Ca2Sc3Se6 (C2/m), in the Ca2Sc3S6 lattice by DFT-HSE06 => density of states within about 0.4 eV of the Fermi level 0.217 states/eV per atom
Fe7Ni (Pmmm) by DFT-PBEsol => formation energy 0.03 eV/atom
MgTaPd6 (P4/mmm) by rev-vdW-DF2 => volume 15.4 Å³/atom
Ta2SnS4Se2 (P3m1) by r2SCAN+rVV10 => density of states within about 0.2 eV of the Fermi level 0.641 states/eV per atom